{"compound": "V_O in a-In-Ga-Zn-O (In:Ga:Zn = 1:3:6)", "system": "154-atom model no. 1", "method": "HSE06 + transition-state theory with r2SCAN prefactors", "remark": "a learned potential made the glass; not checked against measurements", "log₁₀(D / cm² s⁻¹) in charge state +2 at 100 °C": -23.1, "log₁₀(D / cm² s⁻¹) in charge state +2 at 200 °C": -18.2, "log₁₀(D / cm² s⁻¹) in charge state +2 at 300 °C": -15.1, "log₁₀(D / cm² s⁻¹) in charge state +2 at 400 °C": -13.0}
{"compound": "B-substituted Si3Ge (P-4m2, 4.17% of the Si sublattice, dopant concentration 1.5×10²¹ cm⁻³)", "system": "ordered alloy, periodic array of neutral dopants, site beside 4 Si, at the undoped r2SCAN lattice, site symmetry -42m, no spin-orbit coupling", "method": "TASK on r2SCAN geometries", "remark": "not checked against measurements; another form is close in energy, and other methods may prefer it", "number of valence-band holes per acceptor": 1}
{"compound": "gaseous TiCl3(SMe)", "system": "name: trichloro(methanethiolato)titanium", "method": "ωB97M-V//ωB97X-D3(BJ)", "weight of S-centered 3p orbitals in the vertical-ionization hole orbital [%]": 75, "weight of Cl-centered 3p orbitals in the vertical-ionization hole orbital [%]": 10, "weight of Ti-centered 3d orbitals in the vertical-ionization hole orbital [%]": 9, "weight of H-centered 1s orbitals in the vertical-ionization hole orbital [%]": 4, "rms radius of the hole orbital for vertical ionization [Å]": 1.7}
{"compound": "vanadium on W's site beside O on Se's site in free-standing monolayer 2H-WSe2", "method": "HSE06", "charge state with the lowest formation energy at midgap EF [e]": -1, "maximum stable defect charge q_max [e]": 0.00, "stable charge state, min. [e]": -1}
{"compound": "bixbyite diindium trioxide", "system": "F-for-O substitution adjacent to a N-for-O substitution, C1 geometry, q = 0", "method": "RPBE at r2SCAN's lattice", "average distance between the defect N atom and 4 neighboring In atoms [Å]": 2.135, "average distance between the defect F atom and 3 neighboring In atoms [Å]": 2.269}
{"compound": "bare Co(0001)", "system": "Al atom (in AlCl; bonded to Cl, and to 3 Co of the surface) of reacted AlCl3 (split into AlCl (on Co) and 2 × Cl (on Co)), coverage 1.19 per nm²", "method": "r2SCAN+rVV10", "remark": "other products may be lower", "bond distance R(Al–Cl) [Å]": 2.08, "shortest Al(adsorbate)–Co(surface) bond length [Å]": 2.36, "d_max(Al–Co_surf) [Å]": 2.49, "height above the topmost non-hydrogen atom of the adsorbate-free surface [Å]": 1.9}
{"compound": "clean Ru(0001)", "system": "reaction EtSH → SEt* + H* (by S-H scission; EtSH = ethanethiol), 1.01 nm² periodic slab model", "method": "RPBE//r2SCAN+rVV10", "remark": "not checked against measurements", "reaction energy to the adsorbed products, relative to the separated reactants [eV]": -1.98}
{"compound": "rutile-type TiO2 with 1 substitutional Dy on the Ti sublattice and 1 interstitial H per 8-formula-unit cell", "system": "lowest-energy configuration found, relaxed to zero stress, space group P1, parent rutile axes with a ≤ b", "method": "LDA", "remark": "the same calculation in r2SCAN+rVV10 missed its lab check; undoped rutile TiO2 comes out much too soft", "ω_soft (E ∥ a) [cm-1]": 196, "b-axis soft-mode frequency [cm-1]": 183, "frequency of the soft mode polarized along c [cm-1]": 108, "fraction of the a-axis ionic permittivity due to the soft mode": 0.41, "fraction of the b-axis ionic permittivity due to the soft mode": 0.21, "fractional soft-mode contribution to ε_ion along c": 0.30}
{"compound": "organosilicate glass (SiCOH) with one methyl group to each Si (modelled as Si22C22O33H66)", "system": "one HF molecule, at one cell's lowest site, centred 2.61 Å from the nearest atom of the undisturbed glass, closest contact H to O 1.70 Å", "method": "rev-vdW-DF2 on r2SCAN+rVV10 geometries", "remark": "not checked against measurements; the glass is a bond-switching model", "E_sol (vs. free gas, < 0 if bound) [eV]": -0.55}
{"compound": "gaseous Mo(NtBu)Cl2", "system": "name: (tert-butylimido)dichloromolybdenum", "method": "PBE0-D3(BJ)//ωB97X-D3(BJ)", "remark": "the singlet is spin-contaminated, so the true gap is probably about twice this", "singlet energy relative to the triplet (without ZPE) [eV]": 0.29}
{"compound": "unsupported (001) nanosheet comprising 6 cationic layers of t-HfO2 (P42/nmc)", "system": "clean surfaces, biaxial strain ε = -1.5%, indices of the 3.6 × 3.6 × 5.2 Å bulk cell", "method": "r2SCAN on r2SCAN+rVV10 geometries", "remark": "not checked against measurements", "γ_surf (mean of both faces, relative to the equally strained crystal) [J/m2]": 1.45, "total energy referenced to the zero-strain bulk monoclinic phase (space group P21/c) [meV per cation]": 556.6, "energy of the bulk counterpart under the same strain above the strain-free bulk P21/c phase [meV per cation]": 185.5, "absolute difference in E_vac between the top and bottom surfaces [eV]": 0.00}
{"compound": "atomic carbon on the Ru/Si-terminated (110) face of CsCl-structured RuSi", "system": "periodic surface cell of 0.97 square nanometres", "method": "optB88-vdW//rev-vdW-DF2", "remark": "not checked against measurements; the surface itself rearranges; lies above a mixture of thinner and denser layers in rev-vdW-DF2", "average formation energy per adsorbed species at 6.2 per square nanometre, relative to CH4 and H2 in the gas phase [eV]": 2.59, "average formation energy per adsorbed species at 8.2 per square nanometre, relative to CH4 and H2 in the gas phase [eV]": 2.61, "average formation energy per adsorbed species at 10.3 per square nanometre, relative to CH4 and H2 in the gas phase [eV]": 2.63, "average formation energy per adsorbed species at 12.3 per square nanometre, relative to CH4 and H2 in the gas phase [eV]": 2.63}
{"compound": "ZrCl3⁺ + NC4H8 + 2e⁻ channel in electron ionization of gas-phase ZrCl3(NC4H8)", "system": "ligand: pyrrolidino", "method": "B2GP-PLYP-D3(BJ)//ωB97X-D3(BJ)", "remark": "not checked against measurements", "thermochemical reaction threshold ΔE(0 K) [eV]": 11.83}
{"compound": "amorphous In-Ga-Zn oxide (In:Ga:Zn = 5:1:6)", "system": "O atom (neighbours Zn at 2.00 Å (which has 4 O), In at 2.08 Å (5 O), Zn at 2.10 Å (4 O), In at 2.13 Å (6 O); 3.52 Å from the defect) at interstitial H (charge -1; as H on metal; nearest metals Zn at 1.7 Å, In at 2.0 Å, In at 2.6 Å, Zn at 3.0 Å and Ga at 3.1 Å)", "method": "LAK on r2SCAN geometries", "remark": "such values missed their lab check; a learned potential made the glass; usually not the lowest form at this charge", "C_Q(¹⁷O) [MHz]": 3.08, "electric-field-gradient (EFG) asymmetry η": 0.46}
{"compound": "wurtzite BeO alloyed with Mg at 41.7% of the cation sites", "system": "unstressed single-domain crystal, disorder represented by a single Be28Mg20O48 quasirandom cell", "method": "PBEsol", "remark": "not checked against measurements; uncertain, as one strain is very soft", "d33 [pm/V]": 17.0, "d31 [pm/V]": -7.2, "d15 [pm/V]": -2.8}
{"compound": "perovskite-type SrTiO3 in which barium replaces 4 of the strontium atoms in 8 formula units", "system": "one quasi-random cell, (001) film at -2% biaxial strain, space group P42mc, pseudocubic axes a ≤ b, single domain at 0 K and fixed strain", "method": "r2SCAN+rVV10 with PBEsol's Born charges and ε∞", "remark": "this method missed its lab check; for one orientation of the dopants; the cell is polar, so this may be a frozen ferroelectric's response; omits the quantum motion that keeps real SrTiO3 non-polar", "directionally averaged static relative permittivity εr": 80.1, "static out-of-plane permittivity": 28.6, "static dielectric constant along a": 106, "b-axis static dielectric constant": 106, "static permittivity εc": 28.6}
{"compound": "isolated neutral P–K diatomic system", "system": "most stable electronic state found within the spin-unrestricted approach", "method": "scalar-relativistic LDA", "remark": "unlike r2SCAN's", "excess of α over β electrons at an interatomic distance of 0.15 Å": 0.00, "excess of α over β electrons at an interatomic distance of 0.7 Å": 0.00}
{"compound": "β-trisilicon tetranitride", "space_group": "P6_3/m", "system": "B-for-Si substitution adjacent to a P-for-Si substitution, most favourable atomic arrangement for each defect charge", "method": "HSE06", "remark": "the supercell may bias an open shell's anisotropy; not checked against measurements", "lowest eigenvalue of the elastic dipole tensor in charge state +1, with the Fermi level at the VBM (positive for lattice expansion) [eV]": -22.1, "intermediate principal value of the force dipole tensor (elastic dipole, positive for dilation of the crystal) in the +1 charge state, EF at the valence band top [eV]": -13.5, "P_max(q = +1, EF = E_VBM), largest eigenvalue of the elastic dipole tensor (positive = expansion) [eV]": -12.3}
{"compound": "gas-phase dissociative electron attachment e⁻ + WO2H(OiPr) → WO2(OiPr)⁻ + H", "method": "ωB97M-V//ωB97X-D3(BJ)", "remark": "not checked against measurements", "thermochemical reaction threshold ΔE(0 K) [eV]": 1.36}
{"compound": "amorphous organosilicate dielectric (SiCOH) with a CH2 bridge fraction of 0.25 (model composition Si32C16O48H32)", "system": "one HF molecule, at the bottleneck of one simulation cell, centered 2.26 Å from the nearest atom of the unperturbed glass, shortest guest–host contact H···H 1.99 Å", "method": "transition-state theory on r2SCAN+rVV10", "remark": "not checked against measurements; the glass is a bond-switching model; may hold only below about 10^2 Pa; uncertain by an order of magnitude or more; a real film may be far more permeable", "log₁₀[P/(mol m⁻¹ s⁻¹ Pa⁻¹)] (that cell, dilute gas, 25 °C)": -9.6}
{"compound": "N on O's site in amorphous In-Ga-Zn oxide (In:Ga:Zn = 1:4:1)", "system": "at an O site originally bonded to Ga at 1.85 Å, Ga at 1.90 Å, Ga at 2.13 Å, Zn at 2.20 Å, Fermi level at the conduction band minimum, against ½N2 and ½O2", "method": "r2SCAN", "remark": "a learned potential made the glass; not checked against measurements, and a related check on crystals missed; one site in one model", "ΔEf (charge -1) [eV]": 3.86}
{"compound": "a-SiO2 (4.1 OH/nm²)", "system": "reaction [C2F3O2]* + Ru(EtCp)2 → EtCp* + [C2F3O2]Ru(EtCp) (Ru(EtCp)2 = bis(ethylcyclopentadienyl)ruthenium) at a full inhibitor layer of CF3COOH (bound by CF3COOH + OH* → C2O2F3* + H2O; 3.4 per nm²), less one molecule per cell,, 1.45 nm² periodic slab model", "method": "rev-vdW-DF2//r2SCAN+rVV10", "remark": "not checked against measurements; one patch of a glass that a learned potential made; the separated products may be too high; the slab has a lower form", "E(separated products) − E(separated reactants) [eV]": 2.59}
{"compound": "reaction 1/2 [Cu(iPr-amd)]2(g) + 7/2 [Al(CH3)2Cl]2(g) + 7/2 H2(g) → CuAl2(s) + Al(iPr-amd)(CH3)2(g) + 4 Al(CH3)3(g) + 7 HCl(g)", "system": "iPr-amd: N,N'-diisopropylacetamidinate", "method": "ωB97M-V with measured sublimation enthalpies and rev-vdW-DF2's formation energy of the solid", "remark": "this method missed its lab check", "reaction enthalpy at 298 K [eV]": 10.78}
{"compound": "a-InGaZnO4 (cooling rate 270 K/ps)", "system": "O vacancy (charge +1; the missing O was bonded to 2 In and 1 Ga; nearest metals In at 2.0 Å, In at 2.1 Å, Ga at 2.3 Å, Ga at 3.5 Å and In at 3.8 Å)", "method": "LAK on r2SCAN geometries", "remark": "not checked against measurements; a learned potential made the glass; this form is never the stable one in HSE06", "overall ESR hyperfine broadening from In, Ga and H nuclei (standard deviation σ) [mT]": 461.8, "root-mean-square width of the entire electron spin resonance spectrum arising from indium, gallium and hydrogen hyperfine interactions (neglecting the nucleus that broadens it most) [mT]": 25.2, "spin participation ratio (as a fraction of a cell of about 170 atoms)": 0.034}